Mg2Cd2SeTe3 in Pmmm, Cd_Mg⁰ center, supercell size: 32 atoms, reference: pure elements by r²SCAN+D3(BJ)-ATM (remark: doubtful: it includes the strain energy of another functional's geometry) -> formation energy 1.27 eV
tetragonal ZrOS, V_O⁰ center, supercell size: 24 atoms, reference: pure elements by MACE-MPA-0+D3(BJ) (machine-learned potential) -> formation energy 5.21 eV